Simulation summary

Within r2SCAN+rVV10, the etch step (*Ge)Si(OH)3 + HF(g) → *GeH + SiF(OH)3(g) (HF breaking the last Si-Ge back bond) on slab of Ge(111) whose top-layer atoms are each capped with one H (1.25 nm² cell) is found to have a d(Ge–H) of the new bond in the product of 1.54 Å.
A Co_{i} center in Si (charge 0, spin 1/2, about D3d symmetry, nucleus: Si with 4 Si at 2.33 to 2.36 Å, 4.49 Å from the atom with the most spin, mean of 6 alike) was studied in DD-PBE0 on HSE06 geometries (remark: not HSE06's ground state; the isotropic part lacks core polarization), where its isotropic HFCC of ²⁹Si equals -1.18 MHz and its anisotropic HF interaction constant b for ²⁹Si (defined by A∥ = a + 2b) equals -0.35 MHz.